Calculated properties

1. MoCl5 adsorbed on bare Ti(0001), coverage 0.84 per nm², intact: r2SCAN+rVV10 (remark: the slab's magnetism is unchecked; the slab's magnetism is probably much exaggerated; at best metastable, as a reacted form is lower in r2SCAN+rVV10) change in work function on adsorption (ΔΦ) 0.98 eV, absolute Hirshfeld spin moment of the adsorbate 0.16 μ_B